otherwise H-covered Si(110), reaction SiCl3* + H* → SiCl2* + HCl(g) (elimination from an adsorbed fragment; the group's Cl leaves with the other site's H, and its Si atom bonds to that site) at two bonded surface atoms (Si-SiCl3 and Si-H), 1.25 nm² cell; HSE06-D3(BJ)//r2SCAN+rVV10 with a CCSD(T) cluster correction (remark: not checked against measurements); barrier height ΔE‡: 3.37 eV; reverse barrier from the adsorbed products: 0.95 eV
α-cristobalite SiO2(101) with 4.9 single silanols per nm², N atom (in C8H23HfN4; bonded to N, 2 C and Hf) of the adsorbed product of the step O-Hf(NEtMe)3* + Me2NNH2 → O-Hf(NEtMe)2(NHNMe2)* + HNEtMe (earlier: Hf(NEtMe)4 binds at O-H and loses NEtMe as HNEtMe), coverage 0.61 per nm²; r2SCAN ΔSCF on r2SCAN+rVV10 geometries (remark: not checked against measurements; the product may have lower forms); core-level N 1s binding-energy shift (relative to N bonded to N and 2 C in gaseous Me2NNH2): 0.25 eV; initial-state part of the N 1s shift (relative to N bonded to N and 2 C in gaseous Me2NNH2): 1.60 eV; final-state (screening) part of the N 1s shift (relative to N bonded to N and 2 C in gaseous Me2NNH2): -1.35 eV
indium gallium zinc oxide InGaZnO₄ in P2/m, pair made of an In vacancy and a W substitutional on In (V_In–W_In), Ga and Zn ordered in rows, charge +2, spin 1, on the In site with 6 O at a mean 2.19 Å and the In site with 6 O at a mean 2.19 Å, about C2 symmetry, nucleus: In with 6 O at 2.13 to 2.21 Å, 2.19 Å from the atom with the most spin; DD-PBE0 on HSE06 geometries (remark: the isotropic part lacks core polarization); ¹¹⁵In isotropic hyperfine constant: -101 MHz; axial component of the ¹¹⁵In hyperfine tensor, (A∥ − a_iso)/2: 1.05 MHz
CHCC + N⁺ dissociation channel of isolated HC₃N⁺, parent molecule: cyanoacetylene; ωB97M-V//ωB97X-D3(BJ) (remark: not checked against measurements); dissociation energy at 0 K: 11.52 eV
freestanding (100)-oriented antipolar Pbca HfO₂ thin film with a thickness of 3 cation layers, indices defined for lattice constants 10.0, 5.2, 5.0 Å, nothing adsorbed; HSE06 on r2SCAN+rVV10 geometries (remark: not checked against measurements; it may have no barrier to the lower form; only metastable; the k-mesh can miss a band edge); electron affinity (E_vac − bulk EC), higher-E_vac face: 2.76 eV; χ (bulk CBM, lower-E_vac side): 2.51 eV
Mo(110), with half a layer of O in threefold hollows (2×1), O atom (in CO; bonded to C) of reacted Mo(CO)6 (split into C5MoO5 (on Mo and O) and CO (on Mo)), coverage 0.89 per nm²; r2SCAN ΔSCF on r2SCAN+rVV10 geometries (remark: not checked against measurements; other products may be lower); shift in oxygen 1s binding energy, referred to the vacuum level by adding the adsorbate-free surface's work function, from that of oxygen bonded to carbon in molybdenum hexacarbonyl vapor: -3.31 eV; initial-state part of the O 1s shift (relative to O bonded to C in gaseous hexacarbonylmolybdenum, after adding the adsorbate-free surface's work function): -0.34 eV; final-state (screening) part of the O 1s shift (relative to O bonded to C in gaseous hexacarbonylmolybdenum, after adding the adsorbate-free surface's work function): -2.97 eV
w-LiI with a 180° domain wall on (213̄0), IDB* wall with one kink per 2.5 unit cells, moving by kink propagation; DFT (PBEsol) (remark: not checked against measurements); domain-wall energy: 26.2 mJ/m²; barrier to domain-wall propagation by one step, whole wall moving together: 19.8 mJ/m²; polarization difference across the domain wall: 44.6 μC cm⁻²
bare (0001)-oriented Ru, band of the antisymmetric deformation of CH3 bonded to N (mixed with the umbrella of CH3 bonded to N; the higher in wavenumber of 2 such; 2 modes per cell) at the reacting site before the step NMe2* + H* → HNMe2 (earlier: HNMe2 dissociates at a bond to H), cell covering 1.0 square nanometres; r2SCAN+rVV10 (remark: not checked against measurements); per-cell infrared absorption intensity for light polarized normal to the surface: 1.4 km/mol